First-principles data

Sc2InN in No. 194, (10-10) surface plane, 5.6 Å film by DFT (PBEsol) -> workfunction 3.8 eV
Ti4SnC2P in No. 187, (11-20) surface plane, 4.7 Å film by DFT-LDA -> workfunction 4.1 eV
CaAg2In in No. 225, (110) surface plane, 7.3 Å film by r²SCAN+D3(BJ)-ATM -> workfunction 3.5 eV
FeNb2S6, Se_S center (site 1 of 3) in a sheet, 1 in 18 by vdW-DF-C09 -> workfunction 5.8 eV
ScTi3In3 in No. 176, (0001) surface plane, 11.7 Å film by HSE06 hybrid DFT -> workfunction 4.1 eV
In2CoNiSb2 in No. 160, (11-20) surface plane, 6.5 Å film by DFT (PBEsol) -> workfunction 4.5 eV
FeCo2Ni2 in No. 166, (10-11) surface plane, 8.5 Å film by DFT (PBEsol) -> workfunction 4.7 eV
ZrAgAl in No. 63, (001) surface plane, 10.8 Å film by DFT-LDA -> workfunction 3.8 eV
Ti2V2CN3 in No. 166, (11-20) surface plane, 7.4 Å film by DFT-LDA -> workfunction 4.0 eV
Sc2AsS in No. 166, (11-20) surface plane, 13.1 Å film by HLE17 -> workfunction 4.2 eV
In3Sn in No. 221, (111) surface plane, 8.1 Å film by r2SCAN meta-GGA (remark: doubtful) -> workfunction 4.0 eV
BaRhAg2In4 in No. 166, (11-20) surface plane, 11.5 Å film by BEEF-vdW -> workfunction 3.8 eV
HfIn2 in No. 141, (001) surface plane, 6.7 Å film by MS-B86bl -> workfunction 3.9 eV
Hf2Mn3Ga in No. 194, (10-10) surface plane, 12.7 Å film by HSE06 hybrid DFT -> workfunction 4.1 eV
Sc6NiGa5 in No. 65, (010) surface plane, 6.9 Å film by r²SCAN+rVV10 (remark: doubtful: the result may have an error that comes from the set-up or the analysis) -> workfunction 4.3 eV
CaPdBi, (110) film, about 7 Å thick, with La for the outermost Ca by r2SCAN meta-GGA -> workfunction 3.6 eV
WRh3 in P63/mmc, (10-11) surface, 15.9 Å film by HSE06 hybrid DFT -> workfunction 4.6 eV
TiMo2, (110) film, about 11 Å thick by SOGGA -> workfunction 4.5 eV
Mn3Rh2Pt in No. 164, (10-10) surface plane, 11.1 Å film by vdW-DF2 -> workfunction 4.2 eV
PtAuGa2, (110) film, about 9 Å thick (on the ordered crystal's own axes) by r2SCAN meta-GGA -> workfunction 4.3 eV
HfNiGa in P-62m, (10-10) surface, 17.6 Å film by SG4 -> workfunction 3.9 eV
YbPtGe in Pnma, (001) surface, 11.2 Å film by DFT (PBEsol) -> workfunction 3.1 eV
GeSiC in No. 8, (010) surface plane, 9.9 Å film by DFT (PBEsol) -> workfunction 4.5 eV
Nb2VAu in No. 123, (110) surface plane, 4.6 Å film by r2SCAN meta-GGA -> workfunction 4.2 eV
ordered Hf0.5Zr0.5N in No. 187, (11-20) surface plane, 6.3 Å film by optB88-vdW -> workfunction 3.9 eV
Fe2Ir3Zn in P4/mmm, (101) surface, 7.8 Å film by HSE06 hybrid DFT (remark: doubtful) -> workfunction 4.5 eV
Zr2VN2 in C2/m, (100) surface, 9.0 Å film by r2SCAN meta-GGA -> workfunction 3.9 eV
ScFe4As2 in No. 136, (001) surface plane, 9.3 Å film by r2SCAN meta-GGA (remark: doubtful) -> workfunction 4.3 eV
HfCo4As2 in No. 136, (100) surface plane, 10.4 Å film by HSE06 hybrid DFT (remark: doubtful) -> workfunction 4.6 eV
CoPdNi3 in No. 160, (11-20) surface plane, 7.6 Å film by DFT-LDA -> workfunction 4.7 eV
AlBAs2 in P-4m2, (100) surface, 12.8 Å film by DFT-LDA -> workfunction 4.8 eV
Pt2Zn4AlSi in No. 187, (11-20) surface plane, 8.4 Å film by BLYP -> workfunction 4.0 eV